Calculated properties

Chevrel-phase lanthanum molybdenum sulfide(11-20) surface / r²SCAN / surface energy per unit area: 0.61 J m⁻²
trisodium niobate(31-1) surface (C2/m, #12) / r²SCAN+rVV10 / surface energy per unit area: 0.97 J m⁻²
KAlSiO4 (P31c), (10-10) surface / r²SCAN+rVV10 / surface energy per unit area: 1.44 J m⁻²
Al27As17Cu9SbSe18(100) surface (Pmm2, #25) / r²SCAN (remark: may be polar) / surface energy per unit area: 0.70 J m⁻²
C14 Ni3SiTi2(20-23) surface / r²SCAN / surface energy per unit area: 2.40 J m⁻²
copper mercury telluride (CuHg2Te3) (Imm2, #44), (141) surface / r²SCAN+rVV10 / surface energy per unit area: 0.38 J m⁻²
Nb5Ga3 intermetallic (I4/mcm, #140), (210) surface / r²SCAN / surface energy per unit area: 2.41 J m⁻²
LaSb3S6 (P21/m), (100) surface / r²SCAN / surface energy per unit area: 0.15 J m⁻²